Calculated properties

| Crystal | Case | Theory | Ionisation energy [eV] |
|---|---|---|---|
| As2Se3 | nanosheet, constrained to the As2S3 lattice | rSCAN | 5.18 |
| GaTe | nanosheet, both in-plane lattice constants changed by +1% | r2SCAN | 5.26 |